When the electron-attachment-induced cleavage of vapor-phase MoCl2Br2 into neutral MoCl2Br and the atomic bromine anion is calculated with B2GP-PLYP-D3(BJ)//ωB97X-D3(BJ) (remark: not checked against measurements), the thermodynamic threshold energy at 0 K is -0.24 eV. We ran B2GP-PLYP-D3(BJ)//ωB97X-D3(BJ) on the gas-phase dissociative electron attachment e⁻ + GeF4(NMe3) → GeF3(NMe3) + F⁻ (remark: not checked against measurements) and found that its thermodynamic threshold energy at 0 K is 1.94 eV. When the gas-phase dissociative ionization e⁻ + SbCl3(OH2) → SbCl2(OH2)⁺ + Cl + 2 e⁻ is calculated with ωB97M-V//ωB97X-D3(BJ) (remark: not checked against measurements), the thermodynamic threshold energy at 0 K is 10.55 eV. When the gas-phase dissociative electron attachment e⁻ + LaCp → La + Cp⁻ is calculated with PBE0-D3(BJ)//ωB97X-D3(BJ) (remark: not checked against measurements; a ground state's spin is unsure; an atom's spin-orbit lowering may be too small), the thermodynamic threshold energy at 0 K is 2.36 eV. When the gas-phase dissociative electron attachment e⁻ + NEtMe2 → CH3N(CH2)CH2CH3⁻ + H (parent molecule: ethyldimethylamine) is calculated with PBE0-D3(BJ)//ωB97X-D3(BJ) (remark: not checked against measurements), the thermodynamic threshold energy at 0 K is 4.18 eV. When the electron-induced loss of a singly charged fluorine cation from gas-phase AlH2F leaving neutral AlH2 and 2 free electrons is calculated with B2GP-PLYP-D3(BJ)//ωB97X-D3(BJ) (remark: not checked against measurements), the thermodynamic threshold energy at 0 K is 24.14 eV. We ran r²SCAN-D4//ωB97X-D3(BJ) on the gas-phase dissociative ionization e⁻ + ZnCl2(thf) → ZnCl2 + THF⁺ + 2 e⁻ (thf: tetrahydrofuran) (remark: not checked against measurements) and found that its thermodynamic threshold energy at 0 K is 9.71 eV. We ran ωB97M-V//ωB97X-D3(BJ) on the gas-phase dissociative electron attachment e⁻ + GeH3(OiPr) → GeH2(OiPr)⁻ + H (remark: not checked against measurements) and found that its thermodynamic threshold energy at 0 K is 1.59 eV. We ran CCSD(T)//ωB97X-D3(BJ) on the gas-phase electron–GaH3(CO) collision process yielding the GaH2(CO)⁺ fragment ion, a neutral H atom and 2 free electrons (remark: not checked against measurements) and found that its thermodynamic threshold energy at 0 K is 9.98 eV. We ran ωB97M-V//ωB97X-D3(BJ) on the gas-phase DEA reaction SiF2(OH)2 + e⁻ → SiF(OH)2⁻ + F (remark: not checked against measurements) and found that its thermodynamic threshold energy at 0 K is 5.28 eV. When the gas-phase dissociative ionization e⁻ + SiH2(NMe3) → SiH2⁺ + NMe3 + 2 e⁻ is calculated with r²SCAN-D4//ωB97X-D3(BJ) (remark: not checked against measurements), the thermodynamic threshold energy at 0 K is 10.36 eV. We ran B2GP-PLYP-D3(BJ)//ωB97X-D3(BJ) on the electron-induced loss of a singly charged chlorine cation from gas-phase ZnCl(OAc) leaving neutral Zn(OAc) and 2 free electrons (remark: not checked against measurements) and found that its thermodynamic threshold energy at 0 K is 17.26 eV. When the electron-induced loss of a singly charged hydrogen cation from gas-phase SnH2(NH2) leaving neutral SnH(NH2) and 2 free electrons is calculated with ωB97M-V//ωB97X-D3(BJ) (remark: not checked against measurements), the thermodynamic threshold energy at 0 K is 14.94 eV. When the gas-phase ion-pair dissociation e⁻ + AsOBr3 → AsOBr2⁺ (rearranged) + Br⁻ + e⁻ is calculated with B2GP-PLYP-D3(BJ)//ωB97X-D3(BJ) (remark: not checked against measurements), the thermodynamic threshold energy at 0 K is 7.99 eV. We ran B2GP-PLYP-D3(BJ)//ωB97X-D3(BJ) on the gas-phase dissociative ionization e⁻ + In(OAc)2 → In(OAc)⁺ + OAc + 2 e⁻ (remark: not checked against measurements) and found that its thermodynamic threshold energy at 0 K is 10.87 eV. We ran B2GP-PLYP-D3(BJ)//ωB97X-D3(BJ) on the gas-phase dissociative electron attachment e⁻ + Zr(CH2SiMe3)Cl3 → ZrCl3 + CH2SiMe3⁻ (remark: not checked against measurements) and found that its thermodynamic threshold energy at 0 K is 2.47 eV.